{"compound": "Ta2O3(SeO4)2", "space_group": "R-3m, rhombohedral", "method": "HSE06", "computed band gap Eg [eV]": 4.45}